r²SCAN predicts that tetragonal TiPbO₂Se in P4/mmm, #123 (lattice parameters set to PbTiO₂S values) has a lowest zone-center optical phonon frequency (negative if imaginary) of -299.8 1/cm.
Vashishta (force field) predicts that zinc-blende InP in F-43m (-0.75% uniaxial strain along [110]) has a lowest zone-center optical phonon frequency (negative if imaginary) of 321.7 1/cm.